First-principles data

Task: estimate the r2SCAN+rVV10+SOC result for substitutional Hf on the Mo site next to Se vacancy in freestanding 2H-MoSe₂ monolayer (remark: such values missed their lab check).
Answer: (-1/-2) CTL above the VBM 1.32 eV, (-1/-2) CTL below the CBM 0.15 eV and Fermi-level position of the -1/-2 charge-state transition, with the vacuum level as zero -4.16 eV

Task: estimate the DD-RSH-CAM result for arsenic incorporated on the molybdenum sublattice in molybdenite (molybdenum disulphide) (space group #194) (remark: this method missed its lab check).
Answer: (0/-1) CTL above the VBM 0.33 eV and (0/-1) CTL below the CBM 1.14 eV

Task: estimate the DD-RSH-CAM result for a chromium interstitial in monoclinic ScAl₇N₈ (space group #8) (an ordered alloy) (remark: a lower state may be missing; not converged with the cell's size; less sure for a partly filled d or f shell; this method missed its lab check).
Answer: (+1/-1) CTL above the VBM 4.84 eV and (+1/-1) CTL below the CBM 1.18 eV

Q: What does dielectric-dependent range-separated hybrid r2SCAN give for N adsorbed on free-standing single-layer 2H-WS₂ (remark: the same atoms are lower as another defect; such values missed their lab check)?
A: The (+1/0) CTL above the VBM is 0.52 eV, the (+1/0) CTL below the CBM is 2.40 eV, the Fermi-level position of the +1/0 charge-state transition, with the vacuum level as zero is -5.91 eV, the (0/-1) CTL above the VBM is 1.87 eV, the (0/-1) CTL below the CBM is 1.06 eV and the Fermi-level position of the 0/-1 charge-state transition, with the vacuum level as zero is -4.56 eV.

Task: estimate the PBEsol on r2SCAN geometries result for an extra Cu atom in hydrogenated amorphous silicon nitride (SiN:H) with 20% H (mean over cells' lowest sites) (remark: not checked against measurements; the glass is a bond-switching model; the guest binds to a flaw of the glass in some cells; inside a band).
Answer: (+2/+1) CTL above the VBM -0.23 eV

Experiment gives Ge (Fd-3m) a defect level above the valence band of 0.34 eV (for Fe, acceptor, lower of two levels) and a defect level below the conduction band of 0.27 eV (for Fe, acceptor).
Q: What does HSE06 give for an iron substitutional in germanium (Ge) (net spin 2 μB at charge 0 and 3 μB at charge -1, in a metastable form at charge -1) (remark: the spin is unsure; may be a broken-symmetry spin state; depends on the cell's size)?
A: The (0/-1) CTL above the VBM is 0.15 eV and the (0/-1) CTL below the CBM is 0.65 eV.

Task: estimate the DD-RSH-CAM result for tantalum incorporated on the bismuth sublattice in monoclinic BiSbTe₃ (space group #10) (an ordered alloy) (remark: an unsure finite-size correction; spin-orbit coupling matters here, and is left out; less sure for a partly filled d or f shell; a charge may not be stable; this method missed its lab check).
Answer: (+2/+1) CTL above the VBM 0.30 eV, (+2/+1) CTL below the CBM 0.16 eV, (+1/0) CTL above the VBM 0.39 eV and (+1/0) CTL below the CBM 0.08 eV

Task: estimate the r2SCAN+rVV10 with HSE06 band edges result for phosphorus incorporated on the selenium sublattice in α-arsenic selenide (on the 4e site with 2 As neighbours at a mean 2.41 Å) (remark: a charge may not be stable; this method missed its lab check).
Answer: (+1/0) CTL above the VBM 0.85 eV, (+1/0) CTL below the CBM 1.14 eV, (0/-1) CTL above the VBM 0.89 eV and (0/-1) CTL below the CBM 1.10 eV